First-principles data

crystal	space group	system	functional	result
Nb3CrC4	Pm-3m	+1% biaxial strain in the (001) plane	PET-OMat-S (machine-learned potential)	mean atomic volume 11.1 Å3/atom
C15b Laves phase Cu₄MgSn	-	-2% (001) biaxial strain	r2SCAN	calculated band gap Eg 0.00 eV
AuIn₂Pd	P-3m1, no. 164	-3% (0001) biaxial strain	LDA	frequency of the lowest Γ-point optical mode (negative values denote imaginary frequencies) 108.3 cm-1
312 MAX phase C₂GeTi₃	-	-1.6% (0001) biaxial strain	SevenNet-l3i5 (machine-learned potential)	strain energy Es 7.535 meV/atom; ⟨σ∥⟩ (tension positive) -6.263 GPa
MgCd4Te5	I-4	-	B3LYP	calculated minimum direct band gap 2.089 eV
MgTiCu2Ga2	P-3m1	-	PET-OMAD-S (machine-learned potential)	mean atomic volume 14.9 Å3/atom
Al₂Si	P4/nmm, no. 129	same cell size and shape as Mg₂Si	vdW-DF2	calculated band gap Eg 0.00 eV
CoGeSn	F-43m, no. 216	-	HSE06	mean atomic volume 16.8 Å3/atom